First-principles data

crystal & space group & system & functional & remark & result \\
\hline
CaV₂O₅ & No. 11 & - & r²SCAN & doubtful & calculated maximum gap around the Fermi energy 2.021 eV \\
Ga₂Al₂AsSb₃ & No. 1 & neutral Ga-on-Al antisite defect (next to 1 As and 3 Sb), 32-atom cell & HSEsol & - & calculated maximum gap around the Fermi energy 0.968 eV; calculated highest occupied to lowest unoccupied eigenvalue gap 0.968 eV \\
HgZn2S3 & R3m & Mg substituting for Zn (site 1 of 2), 1 in 8 & HSE & - & calculated maximum gap around the Fermi energy 1.831 eV; calculated highest occupied to lowest unoccupied eigenvalue gap 1.831 eV \\
Hf₃PtS₈ & No. 12 & Bi at the S position (site 3 of 4), 1 in 24 & HSE06+D3(BJ) & doubtful: a hybrid seldom loses a moment, so this one has probably kept a false state from its start & calculated maximum gap around the Fermi energy 0.531 eV; calculated highest occupied to lowest unoccupied eigenvalue gap 0.000 eV; total spin magnetic moment of the cell 0.000 μ_B; maximum spin magnetic moment on a single atom 0.000 μ_B \\
CsNa₂P & No. 59 & - & r²SCAN+SOC & - & calculated maximum gap around the Fermi energy 0.745 eV; calculated highest occupied to lowest unoccupied eigenvalue gap 0.745 eV \\
MgHg₃Zn₂S₆ & No. 8 & neutral Hg-on-Zn antisite defect (site 2 of 2), 36-atom cell & GW (G₀W₀@r²SCAN) & - & calculated maximum gap around the Fermi energy 1.381 eV; calculated highest occupied to lowest unoccupied eigenvalue gap 1.381 eV \\
Fr2AgSbCl6 & Fm-3m & - & HSE & - & calculated maximum gap around the Fermi energy 2.253 eV; calculated highest occupied to lowest unoccupied eigenvalue gap 2.253 eV \\
HfTiS₃Se & No. 2 & - & r²SCAN0 & doubtful: a reported test of magnetic order or of stability may not show what is said of it & calculated maximum gap around the Fermi energy 1.479 eV; calculated highest occupied to lowest unoccupied eigenvalue gap 1.479 eV \\